Crystal	Space group	System	Theory	Remark	Result
SmO	Fm3̄m	at 6 GPa	LAK	-	density of states within about 0.2 eV of the Fermi level 0.951 states/eV per atom; mean Fermi velocity 1.438 10⁵ m/s; spin polarisation near the Fermi level 85.86 %; largest spin moment on one atom 5.417 μB
Li₂AuAgSn₂	P6̄m2	+2% equibiaxial strain in (0001), other strain components zero	DFT (LDA)	-	density of states within about 0.2 eV of the Fermi level 0.276 states/eV per atom; energy relative to the unstrained cell 8.817 meV/atom; mean in-plane stress, positive in tension 3.631 GPa
La5N4Sb	C2/m	-1.5% biaxial strain in the (010) plane	DFT-PBEsol	-	density of states within about 0.2 eV of the Fermi level 0.181 states/eV per atom; energy relative to the unstrained cell 3.278 meV/atom; mean in-plane stress, positive in tension -1.477 GPa
FeMn₂Ni	P4/mmm	-	DFT-PBE	not the ground state; doubtful	density of states within about 0.2 eV of the Fermi level 1.336 states/eV per atom; mean Fermi velocity 2.741 10⁵ m/s; spin polarisation near the Fermi level 38.90 %; largest spin moment on one atom 1.697 μB